Computed values

orthorhombic cesium lead tribromide
functional: DFT (PBEsol)
E_f: -1.43 eV per atom

CuRuSc2 in Fm-3m
functional: PET-OMat-S (machine-learned potential)
E_f: -0.45 eV per atom

Cl3CoLi in Cmc21, spins ferromagnetic
functional: DFT (LDA)
remark: doubtful: it includes the strain energy of another functional's geometry
E_f: -1.13 eV per atom

FeIr2Mo in P4/mmm
functional: DFT (r2SCAN)
E_f: -0.06 eV per atom

Y2CoIn8 in P4/mmm
functional: PET-OMat-S (machine-learned potential)
E_f: -0.32 eV per atom

As2Cu2KNaRb2 in Pm
functional: PET-OMat-S (machine-learned potential)
E_f: -0.31 eV per atom

Fe5Sn in P-3m1
functional: DFT (r2SCAN)
E_f: 0.04 eV per atom

PbB2O4 (lead metaborate) in Cccm
functional: MACE-MPA-0 (machine-learned potential)
E_f: -2.17 eV per atom
experiment: PbB2O4 (phase not stated): formation enthalpy = -1556 kJ/mol (298 K)